DFT results

## NH₂/α-cristobalite SiO₂(101) with 4.9 Cl nm⁻², non-dissociative adsorption, θ = 0.61 nm⁻²
rev-vdW-DF2//r2SCAN+rVV10 results
remark: not checked against measurements; at best metastable, as a reacted form is lower in r2SCAN+rVV10
adsorption energy (negative if bound): -0.44 eV